YSc2In3N6 in P3m1 was studied in DFT (PBEsol) (remark: without LO-TO splitting), where its ω_max(Γ) equals 601 cm^-1.

Within PET-OMAD-S (machine-learned potential), Zr2Ru in I4/mmm (remark: without LO-TO splitting) is found to have an ω_max(Γ) of 235 cm^-1.

Within DFT (PBEsol), tetragonal Al3Cu2Ru in #123 (remark: without LO-TO splitting) is found to have an ω_max(Γ) of 398 cm^-1.

trigonal GaZn2Sc3 in #164 ((0001) biaxial strain, ε = -1.6%) was studied in DFT (r2SCAN) (remark: without LO-TO splitting), where its ω_max(Γ) equals 251 cm^-1.